r2SCAN+rVV10 gives SiCl3 (R-3) (-1.6% biaxial strain parallel to (0001)) an electron band mass of 1.62 mₑ.
r2SCAN+rVV10 gives Hf2ZrSnTe6S2 (P2/m) a computed bandgap of 0.0 eV.
PET-OMat-S (machine-learned potential) predicts that Co (R-3m) has a Hill-averaged shear modulus G_H of 94.28 GPa, an E_Hill of 236.5 GPa, a second-order elastic constant C11 of 296.7 GPa, a second-order elastic constant C12 of 108.8 GPa, a second-order elastic constant C13 of 73.47 GPa and a second-order elastic constant C33 of 340.1 GPa. Experimentally, Co (P63/mmc) has a shear modulus of 79.3 GPa and a Young's modulus of 210 GPa (298 K).
HSE06 hybrid DFT predicts that TcPt3O6 (Cmmm) (+3% biaxial strain parallel to (010)) has an atomic volume of 12 A^3/atom.
MACE-MPA-0 (machine-learned potential) predicts that Zr2MnRh (P4/mmm) (P4/mmm atomic arrangement with 67% mixed pairs) has an atomic volume of 17 A^3/atom.
r2SCAN meta-GGA predicts that Si5CSn4 (R3m) (+0.5% biaxial strain parallel to (11-20)) has a c of 50.11 Å, a calculated density of 4.403 g cm⁻³, a mean NN distance of 2.411 Å, a distance from tin to the closest atom in its first coordination shell of 2.216 Å, a maximum distance from Sn to its first-shell neighbors of 2.617 Å and an out-of-plane strain ε_⊥ for the (11-20) orientation of -0.291 %.
MGGAC gives GaB3NPAs2 (Cm) an onset of the high-absorption region (α ≥ 10/μm) of 3.348 eV, a reflectance R at λ = 589 nm of 26.65 %, a real refractive index (589 nm) of 3.132, a k at 589 nm of 0.079, a real refractive index (193 nm) of 3.070 and a k at 193 nm of 2.705.
RS-DDH predicts that NaCdI3 (R-3) (+1% biaxial strain parallel to (0001)) has a computed E_g^dir of 3.829 eV.
HSE06 hybrid DFT predicts that SrPbZn2O2S2 (P3m1) has a computed E_g^dir of 3.383 eV.
rev-vdW-DF2 predicts that alpha-molybdic oxide (Pnma) (+1.6% (100) biaxial strain, out-of-plane dimension fixed) has an energy relative to the unstrained structure of 4.295 meV/atom and a mean in-plane normal stress in the tension-positive convention of 3.665 GPa.
r2SCAN+SOC gives Ti2MoGe6 (C222) an atomic volume of 15 A^3/atom.
OFR2 gives Ir2PtAl3 (Cmmm) (remark: doubtful: the average over energy may be far from the value at the Fermi level itself, and can even change the other way) a mean density of states in a window of roughly ±0.2 eV centred on E_F of 0.193 states/eV per atom.